formula, system, method, remark, result
"W(CO)₆ adsorbed on NH₂/NH₃-terminated AlN(0001), 3 NH₂ and 1 NH₃ per 4 top Al atoms", "coverage 1.00 per nm², intact", HSE06-D3//r2SCAN+rVV10, not checked against measurements; the slab has an unscreened polarization field, adsorption energy (negative if bound) -0.52 eV
Rh(211) with adsorbed CH₃CHCH₂, -, optB88-vdW//rev-vdW-DF2, the same calculation in rev-vdW-DF2 missed its lab check, adsorption energy E_ads (negative = bound) -1.64 eV; energy of formation from CH₄(g) and H₂(g) 1.16 eV